Calculated properties

Q: What does SG4 give for trigonal Cd₃Hg₃Se₅Te in P3m1, no. 156?
A: The lowest zone-center optical phonon frequency (negative if imaginary) is 15.77 1/cm.